{"compound": "Pca2_1 Hf0.5Zr0.5O2 (111) slab in vacuum (5 cation layers)", "system": "c as the polar axis, Hf and Zr alternating plane by plane, 45 Å² slab cell with 2 × (F replacing O on its negative face plus F⁻ added on its positive face)", "method": "LDA on r2SCAN+rVV10 geometries", "remark": "not checked against measurements", "difference in vacuum energy level, positively poled face minus negatively poled face [eV]": 0.09}
{"compound": "Pca2_1 HfO2 (101) slab in vacuum (8 cation layers)", "system": "top and bottom surfaces each with 4 adsorbed H2O per 36 Å² cell, polar direction c", "method": "PBEsol on r2SCAN+rVV10 geometries", "remark": "not checked against measurements; it may have no barrier to the lower form; some molecules are loosely bound and turn easily; sensitive to the arrangement of H; only metastable", "difference in vacuum energy level, positively poled face minus negatively poled face [eV]": -1.16}